Simulation summary

Q: What does DFT (r2SCAN) give for Hg3Zn3Se4Te2 in Cm?
A: The theoretical width of the largest electronic gap close to EF is 0.301 eV and the theoretical HOMO-LUMO energy gap ΔEHL is 0.301 eV.

Q: What does r2SCAN+rVV10 give for iron incorporated on the manganese sublattice in Na2MnTiS4 in P2/m (substituted fraction x = 1/4) (remark: doubtful: it includes the strain energy of another functional's geometry)?
A: The ΔE_sub is 1.3 eV.

Task: estimate the BLYP result for Nb2PtAl3 in R-3m.
Answer: DOS within ~0.4 eV of EF 0.528 states/eV per atom

Task: estimate the hybrid DFT (HSE06) result for lead incorporated on the indium sublattice (next to 4 As) in In5NAs4 in I-4 (substituted fraction x = 1/20).
Answer: theoretical HOMO-LUMO energy gap ΔEHL 0.000 eV

Q: What does hybrid DFT (HSE06) give for the CaRhGa3(100) surface in I4mm (10.5 Å thick film)?
A: The work function is 3.8 eV.

Q: What does hybrid DFT (HSE06) give for the Zr4ZnIn(110) surface in C2/m (3.6 Å thick film) (remark: doubtful)?
A: The DOS within ~0.2 eV of EF is 0.615 states/eV per atom.

Q: What does r2SCAN-L give for a neutral vacant yttrium site (next to 3 As and 3 Te) in Y8As3Te4Se in R-3m (32-atom cell, μi = μi(pure element)) (remark: doubtful: it includes the strain energy of another functional's geometry)?
A: The ΔEf is 2.0 eV.

Q: What does vdW-DF-cx give for CsMgInAs2 in C2/m?
A: The me* is 0.14 m₀.

Task: estimate the DFT (r2SCAN) result for the LuBiO4(010) surface in P2/c (10.8 Å thick film) (remark: doubtful: the cells may differ in a second way, such as a distortion that only some of them made, so their differences needn't come from the stated change).
Answer: E_vac − E_CBM 6.0 eV

Q: What does r2SCAN+rVV10 give for TaW3Se5Te3 in Pm?
A: The a is 5.928 angstrom, the lattice parameter b is 3.427 angstrom and the unit-cell parameter c is 13.53 angstrom.

Task: estimate the DFT (r2SCAN) result for bismuth incorporated on the germanium sublattice (site 3 of 4) in ordered WGe0.8Si1.2 in I4mm (Bi doping level: 25%).
Answer: DOS within ~0.4 eV of EF 0.383 states/eV per atom

Task: estimate the DFT-PBEsol result for yttrium incorporated on the zirconium sublattice in ZrB2 (zirconium boride) in P-3m1 (substituted fraction x = 1/18).
Answer: ΔE_sub 1.2 eV

Task: estimate the DFT (r2SCAN) result for a neutral titanium-on-calcium antisite defect in Ca6TiO8 in Fm-3m (30-atom supercell).
Answer: net spin magnetic moment per cell 2 μB and largest atomic spin magnetic moment 1.206 μB

Q: What does TASK give for molybdenum incorporated on the gallium sublattice in GaS (gallium monosulfide) in R-3m (substituted fraction x = 1/14)?
A: The net spin magnetic moment per cell is 1 μB and the largest atomic spin magnetic moment is 0.857 μB.

Q: What does DFT (r2SCAN) give for a neutral vacant zirconium site (site 1 of 2) in La4Zr3O12 in R-3 (38-atom supercell)?
A: The net spin magnetic moment per cell is 4 μB and the largest atomic spin magnetic moment is 0.626 μB.

Q: What does DFT (LDA) give for the NaSO2Br(010) surface in P21/m (8.2 Å thick film)?
A: The ionisation energy is 6.7 eV.

Q: What does SevenNet-0 (machine-learned potential) give for the (110) surface of Rh2AgZn3 in P4/mmm (8.6 Å film)?
A: The E_surf is 1.3 J/m2.

Task: estimate the hybrid DFT (HSE06) result for a (10-10) thin film of ScRuIn (ca. 11 Å thick, in the ordered crystal's own setting, outermost In sites occupied by Ge).
Answer: theoretical energy gap 0.0 eV

Task: estimate the hybrid DFT (HSE06) result for the Pt3Te8(0001) surface in R-3 (10.8 Å thick film).
Answer: theoretical energy gap 0.0 eV

Q: What does SevenNet-l3i5 (machine-learned potential) give for Ga4N3P in Pm?
A: The ΔEf is -0.3 eV per atom.

Q: What does AM05 give for iron incorporated on the nickel sublattice (site 2 of 4) in Pd3Ni7 in P-6m2 (Fe doping level: 14.3%)?
A: The DOS within ~0.4 eV of EF is 1.491 states/eV per atom, the spin polarization near EF is -54.01 %, the net spin magnetic moment per cell is 7.204 μB and the largest atomic spin magnetic moment is 2.588 μB.

Q: What does hybrid DFT (HSE06) give for the Y2ScAlO6(010) surface in P21/c (11.1 Å thick film)?
A: The average nearest-neighbour interatomic distance is 1.975 angstrom, the slab thickness d between the centres of the outermost atoms is 10.09 angstrom and the smallest interatomic separation is 1.807 angstrom.

Q: What does DFT (r2SCAN) give for the FeCoPt(11-20) surface in P-6m2 (4.1 Å thick film)?
A: The average nearest-neighbour interatomic distance is 2.457 angstrom, the slab thickness d between the centres of the outermost atoms is 2.142 angstrom and the smallest interatomic separation is 2.379 angstrom.

Q: What does DFT (r2SCAN) give for phosphorus incorporated on the selenium sublattice (site 2 of 3) in ordered BaSe1.5S0.5 in P1 (substituted fraction x = 1/18)?
A: The net spin magnetic moment per cell is 1 μB and the largest atomic spin magnetic moment is 0.297 μB.